DFT results

tellurium-I, point defect P_i, best-case growth conditions for incorporation, μ_P = 0 eV with the elemental standard state as zero by r2SCAN+rVV10 with HSE06 band edges (remark: an unsure finite-size correction; a lower state may be missing; not checked against measurements) -> E_form at the VBM (q = +3) 1.60 eV, E_form at the VBM (q = +2) 1.75 eV, E_form at the VBM (q = +1) 1.80 eV, E_form at the VBM (q = 0) 2.15 eV, E_form at the VBM (q = -1) 2.56 eV, formation energy for EF in the middle of the band gap 2.10 eV
WO3 (tungstia) (P21/c, no. 14), point defect Mg_i, best-case growth conditions for incorporation, μ_Mg = -4.37 eV with the elemental standard state as zero by r2SCAN with HSE06 band edges + a hydrogenic model with r2SCAN's band mass (remark: a lower state may be missing; not checked against measurements) -> E_form at the VBM (q = +1) -1.56 eV, E_form at the VBM (q = 0) 1.53 eV